Calculated properties

HISS predicts that an O vacancy holding two H in amorphous In-Ga-Zn oxide (In:Ga:Zn = 3:1:2) (site-averaged value) (remark: a learned potential made the glass; not checked against measurements; in r2SCAN it would probably ionise first at some sites; a larger cell would probably lower r2SCAN's barrier at most sites) has a smallest single-jump barrier from two H on metal atoms to molecular H₂ in the 0 charge state of 1.30 eV.
HSE predicts that an O vacancy filled by one H in amorphous In-Ga-Zn oxide, In:Ga:Zn atomic ratio 4:1:1 (mean over 3 sites in a 3 In + 1 Ga environment) (remark: a learned potential made the glass; not checked against measurements; in r2SCAN it would probably ionise first at some sites) has a minimum single-hop migration barrier of H among metal sites, q = +1 of 1.47 eV.
HSE predicts that H_O in low-density a-InGaZnO₄ (4.75 g/cm³) (site-averaged value) (remark: a learned potential made the glass; not checked against measurements) has a lowest Eb, metal-bound H → OH, single hop, charge +1 of 1.23 eV and a minimum single-hop migration barrier of H among metal sites, q = +1 of 1.58 eV.
HISS predicts that one H sitting in an O vacancy of amorphous In-Ga oxide having In:Ga = 3:1 (site-averaged value) (remark: a learned potential made the glass; not checked against measurements; in r2SCAN it would probably ionise first at some sites) has a lowest Eb, metal-bound H → OH, single hop, charge +1 of 1.45 eV and a minimum single-hop migration barrier of H among metal sites, q = +1 of 1.64 eV.
DD-PBE0 predicts that an interstitial H2 molecule in amorphous In-Ga-Zn oxide (In:Ga:Zn = 2:2:1) (mean over sites beside voids) (remark: a learned potential made the glass; not checked against measurements) has a lowest barrier for an elementary H₂ migration step at charge 0 of 0.71 eV and a barrier height of the easiest single hop taking H₂ to one H on metal and an OH group, charge state 0 of 0.71 eV.
HSE gives hydrogen interstitial (H_i) in a-In-Ga-Zn-O with In:Ga:Zn = 4:2:3 (mean over 3 sites with 3 In around the hydroxyl's O) (remark: a learned potential made the glass; not checked against measurements) a minimum activation energy for a single proton jump to another O, charge state +1 of 0.75 eV.
HSE gives one H sitting in an O vacancy of amorphous In-Zn oxide having In:Zn = 1:3 (site-averaged value) (remark: a learned potential made the glass; not checked against measurements; only 10 of 21 sites gave a value; in r2SCAN it would probably ionise first at some sites) a minimum single-hop migration barrier of H among metal sites, q = +1 of 1.40 eV.
HISS gives one H sitting in an O vacancy of amorphous In-Zn oxide having In:Zn = 5:1 (site-averaged value) (remark: a learned potential made the glass; not checked against measurements; only 10 of 21 sites gave a value; in r2SCAN it would probably ionise first at most sites) a minimum single-hop migration barrier of H among metal sites, q = +1 of 1.58 eV.
DD-PBE0 gives an O vacancy holding two H in amorphous In-Ga-Zn oxide (In:Ga:Zn = 2:3:1) (site-averaged value) (remark: a learned potential made the glass; not checked against measurements) a lowest single-hop energy barrier to rearrangement of two cation-bound H into one cation-bound H and an OH group at net charge 0 of 1.48 eV.
HSE predicts that interstitial H in amorphous In-Zn oxide (In:Zn = 1:2) (mean over sites) (remark: a learned potential made the glass; not checked against measurements; only 5 of 28 sites gave a value; in r2SCAN it would probably ionise first at some sites; a larger cell would probably lower r2SCAN's barrier at most sites) has a lowest Eb, metal-bound H → OH, single hop, charge -1 of 1.05 eV.
HSE gives hydrogen interstitial (H_i) in a-In-Ga-Zn-O with In:Ga:Zn = 2:1:3 (site-averaged value) (remark: a learned potential made the glass; not checked against measurements; in r2SCAN it would probably ionise first at some sites) a minimum single-hop migration barrier of H among metal sites, q = -1 of 0.79 eV.
HSE gives interstitial H in amorphous In-Ga-Zn oxide (In:Ga:Zn = 3:2:1) (mean over 9 sites with 2 In around the site) (remark: a learned potential made the glass; not checked against measurements; in r2SCAN it would probably ionise first at some sites) a minimum single-hop migration barrier of H among metal sites, q = -1 of 0.60 eV.
HSE06 (relaxed in HSE06) gives one H sitting in an O vacancy of amorphous Ga-Zn oxide having Ga:Zn = 2:1 (site-averaged value) (remark: a learned potential made the glass; not checked against measurements) a lowest Eb, metal-bound H → OH, single hop, charge +1 of 1.37 eV and a minimum single-hop migration barrier of H among metal sites, q = +1 of 1.87 eV.
HSE06 (relaxed in HSE06) predicts that hydrogen interstitial (H_i) in a-In-Ga-Zn-O with In:Ga:Zn = 5:1:6 (site-averaged value) (remark: a learned potential made the glass; not checked against measurements) has a minimum activation energy for a single proton jump to another O, charge state +1 of 0.61 eV.
HSE gives an interstitial H2 molecule in amorphous Ga-Zn oxide (Ga:Zn = 1:5) (mean over sites beside voids) (remark: a learned potential made the glass; not checked against measurements) a barrier height of the easiest single hop taking H₂ to one H on metal and an OH group, charge state 0 of 0.53 eV and a lowest barrier for an elementary H₂ migration step at charge 0 of 0.81 eV.
HSE predicts that oxygen vacancy in amorphous gallium–zinc oxide (Ga:Zn atomic ratio 1:1) (site-averaged value) (remark: a learned potential made the glass; not checked against measurements) has a lowest single-hop vacancy migration barrier, charge +2 of 0.77 eV.
HSE predicts that interstitial H in amorphous In-Ga oxide (In:Ga = 1:1) (mean over 5 sites with 2 In around the hydroxyl's O) (remark: a learned potential made the glass; not checked against measurements) has a minimum activation energy for a single proton jump to another O, charge state +1 of 0.85 eV.
DD-PBE0 predicts that hydrogen interstitial (H_i) in a-In-Ga-Zn-O with In:Ga:Zn = 1:2:1 (site-averaged value) (remark: a learned potential made the glass; not checked against measurements; in r2SCAN it would probably ionise first at some sites) has a minimum single-hop migration barrier of H among metal sites, q = -1 of 0.89 eV.
HSE gives interstitial hydrogen in amorphous indium gallium oxide (In:Ga = 2:1) (mean over 3 sites in a 1 In + 1 Ga environment) (remark: a learned potential made the glass; not checked against measurements; in r2SCAN it would probably ionise first at some sites; a larger cell would probably lower r2SCAN's barrier at most sites) a lowest Eb, metal-bound H → OH, single hop, charge -1 of 1.33 eV.
HSE gives a-Ga₂O₃ with interstitial H (2-Ga environment, 15-site mean) (remark: a learned potential made the glass; not checked against measurements; in r2SCAN it would probably ionise first at some sites) a minimum single-hop migration barrier of H among metal sites, q = -1 of 1.03 eV.
DD-PBE0 predicts that molecular H₂ trapped interstitially in an amorphous In/Ga/Zn oxide, In:Ga:Zn = 1:1:4 (mean across sites adjacent to voids) (remark: a learned potential made the glass; not checked against measurements) has a barrier height of the easiest single hop taking H₂ to one H on metal and an OH group, charge state 0 of 0.42 eV and a lowest barrier for an elementary H₂ migration step at charge 0 of 0.87 eV.